First-principles data

- (001)-oriented rock-salt TiN surface in Fm-3m, #225, 4.2 Å thick: PBEsol work function 2.6 eV [measured: TiN (Fm-3m): work function = 4.5 eV (approximate value)]
- (11-20)-oriented ordered InP₀.₆As₀.₄ surface in R3m, #160, 4.2 Å thick: PBEsol ionisation energy 5.3 eV
- RuPt in P-6m2, (11-20) surface, 8.2 Å film: vdW-DF-cx work function 5.2 eV
- (001)-oriented Cu₃Al₂ surface in C2/m, #12, 12.7 Å thick: PBEsol D(E) averaged from about 0.2 eV below to about 0.2 eV above EF 0.300 states/eV per atom